Computed values

* Ru(acac)2(CO)2 adsorbed on Ru(0001) precovered with 5.7 NH per nm², 1.59 nm² cell, acac: acetylacetonate: RPBE//rev-vdW-DF2 (remark: the same calculation in rev-vdW-DF2 missed its lab check on clean surfaces) ΔE_ads (negative for stable adsorption) 1.32 eV, change in E_ads with respect to the pristine surface (positive = less strongly bound) 0.80 eV
* free pair of neutral boron and cesium atoms, lowest-lying state found, classical elastic scattering, repulsive part of the interaction, vs. relative kinetic energy: scalar-relativistic ωB97M-V (remark: not checked against measurements; the basis may hold a barely bound electron too tightly) transport cross-section σtr at E = 1000 eV 0.741 Å², transport cross-section σtr at E = 3000 eV 0.308 Å²